{"compound": "ordered Cd₀.₆₂₅Hg₀.₃₇₅S", "space_group": "P3m1", "method": "MS1", "hole mass (harmonic mean over directions) [m_e]": 0.282}
{"compound": "AuCaGa₂Pd", "space_group": "I-4m2", "system": "under an applied pressure of 2.5 GPa", "method": "DFT-PBEsol", "volume [Å³/atom]": 19}
{"compound": "GeHfMg₂O₆", "space_group": "R3", "system": "uniaxial strain ε = +3.6% along [0001]", "method": "DFT-HSE06", "lattice constant a [Å]": 5.093, "lattice constant c [Å]": 14.32, "density [g/cm³]": 6.130, "mean distance to the nearest neighbour [Å]": 1.959, "shortest distance from O to its first shell of neighbours [Å]": 1.865, "longest distance from O to its first shell of neighbours [Å]": 2.235}
{"compound": "AgAlGa₄Se₈", "space_group": "P-42m", "method": "PBEsol+D3(BJ)", "remark": "doubtful: it includes the strain energy of another functional's geometry", "formation energy [eV/atom]": -0.5}
{"compound": "PbCd2ZnSe4", "space_group": "Cm", "method": "SCAN+rVV10", "electron effective mass [m_e]": 0.19}
{"compound": "PbPd₅Sn", "space_group": "P4/mmm", "system": "in the Pd₅SnGe lattice", "method": "vdW-DF", "density of states within about 0.2 eV of the Fermi level [states/eV per atom]": 0.200}
{"compound": "AgBa₂F₂LiTe₂", "space_group": "P-4m2", "system": "+2.25% shear deformation between [001] and [100]", "method": "GW (G0W0 from HSE06)", "calculated smallest direct gap [eV]": 3.513, "median energy of the optical transitions [eV]": 6.425}
{"compound": "Heusler LuNi₂Sn", "space_group": "Fm-3m", "method": "DFT-PBEsol", "elastic constant C44 [GPa]": 54.55, "Poisson's ratio (Hill average)": 0.342, "longitudinal speed of sound in a polycrystal [km/s]": 4.269, "transverse speed of sound in a polycrystal [km/s]": 2.093, "elastic Debye temperature [K]": 279.6}
{"compound": "ordered Cd₀.₅Hg₀.₅S", "space_group": "Pna2₁", "method": "DFT-r2SCAN", "volume [Å³/atom]": 26}
{"compound": "Sn7S3SeTe3", "space_group": "R3m", "method": "DFT-r2SCAN", "formation energy [eV/atom]": -0.3}
{"compound": "Cr₂O₈PbSr", "space_group": "I-4m2", "method": "SCAN+rVV10", "electron effective mass [m_e]": 1.98}
{"compound": "Cd₂PbS₃", "space_group": "P3m1", "system": "in the PbCd₂Se₃ lattice", "method": "DFT-HSE06", "mean distance to the nearest neighbour [Å]": 2.685, "mean distance from the S site to its first shell of neighbours [Å]": 2.706}